compound, symmetry, system, functional, remark, quadrupole coupling eQVzz/h of ⁸⁷Sr [MHz], net spin on the atom (in its Voronoi cell) [electrons]
o-HfO2, "Pca21, orthorhombic", "defect pair of F at the O position and Sr at the Hf position, charge 0, spin 1/2, on the O site with 3 Hf at a mean 2.10 Å, about C1 symmetry, nucleus: Sr with 7 O at 2.31 to 3.04 Å and 1 F at 2.44 Å, part of the defect, 2.33 Å from the atom with the most spin", PBEsol on HSE06 geometries, this charge is never the stable one; the electron may be partly the host's own, -68.5, 0.022